1. HBr(a) + O(a) → OH(a) + Br(a) on Mo(321): optB88-vdW//rev-vdW-DF2 (remark: the same calculation in rev-vdW-DF2 missed its lab check) E_TS − E_IS, with the reactants adsorbed separately as the initial state 0.05 eV
2. the reaction CH2CCH* + O* → CH2CC* + OH* on Cu(111): r2SCAN+rVV10//rev-vdW-DF2 (remark: the same calculation in rev-vdW-DF2 missed its lab check) E_TS − E_IS, with the reactants adsorbed separately as the initial state 0.86 eV
3. the reaction Ta(CH3O)2N* + H* → Ta(CH3O)N* + CH3OH* on N-terminated ε-TaN(10-11): r2SCAN+rVV10//rev-vdW-DF2 (remark: the same calculation in rev-vdW-DF2 missed its lab check; the saddle is only one stage's, and another may be higher; DFT didn't follow the whole path) E_TS − E_IS, with the reactants adsorbed separately as the initial state 2.63 eV
4. adsorbed NH3 + adsorbed I → adsorbed NH2 + adsorbed HI on Si-terminated NbSi2(10-12): r2SCAN+rVV10//rev-vdW-DF2 (remark: the same calculation in rev-vdW-DF2 missed its lab check) E_TS − E_IS, with the reactants adsorbed separately as the initial state 1.39 eV